DFT results

r²SCAN+rVV10 run on SiMe4 adsorbed on bare GaAs(110), adsorbed as the whole molecule, 0.74 per square nanometre finished: net atoms-in-molecules (Bader) charge on the adsorbate = -0.02 e, vacuum-level change caused by the adsorbate = -0.29 eV
rev-vdW-DF2//r²SCAN+rVV10 run on biaxially strained (+1.5%) clean Si(001)-(2×1), reaction Sn (adatom) + Si (top layer) → Sn (top layer) + Si (adatom) (an adatom's exchange into the top layer), 2.44 nm² simulation cell (remark: not checked against measurements) finished: energy of reaction = 0.19 eV
HSE06 on r²SCAN geometries run on amorphous Ga-Zn-O with Ga:Zn = 5:1, O atom (bonded to 3 Ga; 3.80 Å from the defect) at an O vacancy (charge +2; the missing O was bonded to 2 Ga and 1 Zn; nearest metals Ga at 2.1 Å, Ga at 2.5 Å, Zn at 2.6 Å, Ga at 2.9 Å and Ga at 3.3 Å) (remark: such values missed their lab check; a learned potential made the glass; includes a lasting rearrangement of the glass) finished: oxygen-17 quadrupolar coupling C_Q = 5.59 MHz
DD-PBE0 on r²SCAN geometries run on added Mn atom in a-Si2N2O, charge q = +1, E_F − E_VBM = E_g/2, mean of the per-cell minimum-energy sites (remark: not checked against measurements; a learned potential made the glass; the guest binds to a flaw of the glass in some cells) finished: formation energy with μ_Mn set to the energy of an isolated Mn atom = -1.48 eV